DFT results

We ran B3PW91 on Bi2Se3O10 (C2/c) and found that its theoretical widest gap near the Fermi level is 5.433 eV and its theoretical gap between filled and empty levels is 5.433 eV.
We ran sX-LDA on Pt substituting for Ir (site 2 of 2) in Mg3IrO6 (R-3) (1 in 4) (remark: not the ground state; doubtful) and found that its theoretical widest gap near the Fermi level is 0.605 eV, its theoretical gap between filled and empty levels is 0.386 eV, its net spin moment of the cell is 3.002 μB and its largest spin moment on one atom is 1.892 μB.
When a (001) slab of lithium yttrium fluoride (I4_1/a) (5.3 Å film) is calculated with r2SCAN, the electron affinity is 1.44 eV.
When Fe8Al2Si (C2/m) is calculated with PET-OMat-S (machine-learned potential), the volume is 11.6 Å³ per atom.
We ran HSE06 on a (100) slab of ZrIrCu (Cmcm) (6.3 Å film) (remark: doubtful: it includes the strain energy of another functional's geometry) and found that its surface energy is 2.04 J/m².
We ran LDA on Si substituting for Sb in Pt5SnSb (P4/mmm) (1 in 4) and found that its substitution energy is -1.08 eV.
When a 2D sheet of IrPt2S6 (C2/m) (2 layers) is calculated with LDA, the density of states within about 0.2 eV of the Fermi level is 0.436 states/eV per atom.
When Sr3TiAl2O9 (P-3m1) is calculated with HSE06, the density of states within about 0.4 eV of the Fermi level is 0.405 states/eV per atom.
We ran r2SCAN on a (10-10) slab of Y3NiAl3Ge2 (P-62m) (11.9 Å film) and found that its density of states within about 0.2 eV of the Fermi level is 0.298 states/eV per atom.
We ran SCAN on Se substituting for O in calcium scandium oxide (I4_1/amd) (1 in 16) (remark: doubtful: it includes the strain energy of another functional's geometry) and found that its substitution energy is 4.04 eV.
When YAgSi (Pnma) is calculated with PET-MAD-S 1.6 (machine-learned potential), the volume is 20.0 Å³ per atom.
We ran HSE06 on ZrCoGa2 (Cmcm) and found that its density of states within about 0.4 eV of the Fermi level is 0.420 states/eV per atom.
We ran vdW-DF2 on sanguite (KCuCl3) (P21/c) (remark: not the ground state) and found that its net moment is 0.20 μB per atom.
When Ga3Al2InSb3As3 (P1) is calculated with PBEsol, the mean distance from Al to its 4 nearest neighbours is 2.565 Å.
When Ir8Mg5CdSi2 (Amm2) is calculated with LDA (remark: doubtful: it includes the strain energy of another functional's geometry), the energy of mixing from Ir4Cd3Si and Ir4Mg3Si in the I4/mmm structure is -11.29 meV/atom.
We ran HSE06 on the (0001) surface of Rh2In3 (P-3m1) (21.9 Å film) (remark: doubtful: it includes the strain energy of another functional's geometry) and found that its surface energy is 0.97 J/m².
When a (001) slab of Ru2CoAl2 (I4/mmm) (14.0 Å film) is calculated with HISS (remark: doubtful), the work function is 3.42 eV.
When a 2D sheet of NbWS2Te2 (Cm) (1 layer) is calculated with LDA (remark: doubtful), the work function is 5.15 eV.
We ran OFR2 on In substituting for Hf in cotunnite hafnium dioxide (1 in 8) (remark: doubtful: the moment doesn't fit the electron count, so bands are partly filled on this k-mesh) and found that its theoretical widest gap near the Fermi level is 3.541 eV and its theoretical gap between filled and empty levels is 0.000 eV. Experiment gives undoped HfO2 (amorphous) a band gap of 5.7 eV (electron energy loss spectroscopy).
When a (100) slab of K2CdSbH (P2_1/m) (14.1 Å film) is calculated with AM05, the theoretical smallest direct gap is 1.033 eV.
We ran optB86b-vdW on a (110) slab of CaZn (Pm-3m) (20.4 Å film) and found that its theoretical band gap is 0.00 eV.
When a (010) slab of Sc6BiSe3 (P2_1/m) (3.8 Å film) is calculated with PBEsol, the mean distance to the nearest neighbour is 2.659 Å, the distance between the film's outermost nuclei is 3.701 Å and the shortest distance between two atoms is 2.596 Å.
We ran MACE-MPA-0 (machine-learned potential) on Ta substituting for Cu (site 1 of 2) in kesterite CZGS (1 in 10) and found that its substitution energy is 1.64 eV.
We ran HSE06 on a film with its surfaces parallel to the (100) planes of CaCo2Si2 (about 10 Å thick, with Ni for the outermost Co) and found that its work function is 3.92 eV.